DFT results

Crystal & Symmetry & Theory & Remark & Top optical phonon [cm-1] \\
\hline
Pb3Hg3Sb2WO14 & P321 & CHGNet 0.3.0 (machine-learned potential) & without LO-TO splitting & 678 \\